| compound | symmetry | case | functional | remark | result |
|---|---|---|---|---|---|
| gas-phase oxidative addition of SiH$_4$ to CoH(PF$_3$)$_3$ to form CoH$_2$(SiH$_3$)(PF$_3$)$_3$ | - | - | ωB97X-D3(BJ) | - | net atomic charge of Co in the product from Hirshfeld population analysis -0.26 e |
| (101) surface of α-cristobalite SiO$_2$ with a single-silanol density of 4.9 nm⁻² | - | C atom (in a molecule with no bond to the surface; bonded to 2 H and 2 C; one of 2 alike) of intact adsorbed (1,3-cyclohexadiene)(methylcyclopentadienyl)iridium, at a coverage of 0.61/nm² | PBEsol ΔSCF on r2SCAN+rVV10 geometries | not checked against measurements | core-level C 1s binding-energy shift (relative to C bonded to 2 H and 2 C in gaseous Ir(MeCp)(chd)) 0.11 eV |
| wurtzite BeO | P63mc | Li on Be's site next to a vacancy of O, in its lowest form at each charge | DD-r2SCAN | not checked against measurements | defect relaxation volume in charge state -1 at E$_F$ = E$_{VBM}$ 2.4 Å³; defect relaxation volume in charge state -1 at E$_F$ = E$_{CBM}$ -5.7 Å³; sensitivity of the defect formation energy to biaxial tensile strain in the (001) plane, charge state -1, electron chemical potential at the VBM -132 meV/%; lowest slope of formation energy vs. tensile strain among defect orientations, uniaxial stress along [100], charge -1, Fermi level at the valence band maximum -54 meV/%; formation energy change per unit tensile strain under [100] uniaxial stress, highest value over orientations, q = -1, E$_F$ at the valence band maximum -41 meV/% |
| Pd substituting for one Si atom in the first atomic plane of the Si-terminated (10$\bar{1}$1) surface of MoSi$_2$ in its hexagonal form | - | - | r2SCAN+rVV10 on rescaled rev-vdW-DF2 geometries | the same calculation in rev-vdW-DF2 missed its lab check on pure metals | ΔE$_{sub}$ (Pd from Pd(s), Si to Si(s)) 0.53 eV; segregation energy ΔE$_{seg}$ referenced to a like site 4.5 Å beneath the surface (negative values favour this site) -1.00 eV |
| gas-phase reaction In(OH)Cl$_2$ + H$_2$O → In(OH)$_2$Cl + HCl | - | - | collision-limit rate theory on PBE0-D3(BJ)//ωB97X-D3(BJ) | the same calculation in ωB97M-V missed its lab check on rates; no saddle was found, and the real rate may be far lower | log10 of an upper bound on the high-pressure-limit rate coefficient in cm³ molecule⁻¹ s⁻¹ at 100 °C -21.5; log10 of an upper bound on the high-pressure-limit rate coefficient in cm³ molecule⁻¹ s⁻¹ at 200 °C -19.0; log10 of an upper bound on the high-pressure-limit rate coefficient in cm³ molecule⁻¹ s⁻¹ at 300 °C -17.3; log10 of an upper bound on the high-pressure-limit rate coefficient in cm³ molecule⁻¹ s⁻¹ at 400 °C -16.1 |
| GaN(10$\bar{1}$0) clean surface | - | reaction N2H4(g) → NH2* + NH2* (dissociative adsorption; NH2 goes to the Ga atom and NH2 to the N atom) at two bonded surface atoms (bare Ga and bare N), 1.32 nm² slab cell | RPBE//r2SCAN+rVV10 | not checked against measurements | precursor-state adsorption energy before reaction (negative = bound) -1.23 eV; reaction energy relative to the separated reactants -1.18 eV |
| amorphous gallium zinc oxide with an atomic Ga:Zn ratio of 1:2 | - | Zn atom (bonded to 4 O; 3.40 Å from the defect) at interstitial H (charge -1; as a hydroxyl; nearest metals Zn at 2.2 Å, Zn at 2.4 Å, Zn at 2.4 Å, Zn at 2.4 Å and Zn at 2.7 Å) | r²SCAN | such values missed their lab check; a learned potential made the glass; metals trap two of the electrons, and in HSE06 such forms are almost never as stable as charge +1; includes a lasting rearrangement of the glass | C_Q (e²qQ/h) of ⁶⁷Zn -13.2 MHz; EFG asymmetry parameter η 0.46 |
| β-Si3N4(0001) with 6.0 NH2 and 6.0 NH per nm² | - | band of the C-C stretch of CH3 bonded to C (mixed with the N-C stretch of CH2 bonded to C and N; Si-N stretch of NH bonded to Hf and Si; the lower in wavenumber of 2 such; 2 modes per cell) at the reacting site after the step N-H* + Hf(NEtMe)4 → N-Hf(NEtMe)3* + HNEtMe, 1.5 nm² cell | r2SCAN+rVV10 | such values missed their lab check in r2SCAN+rVV10; the product may have lower forms | intensity-weighted band center in the harmonic approximation 882 cm^-1; harmonic band position after H → D exchange 729 cm^-1 |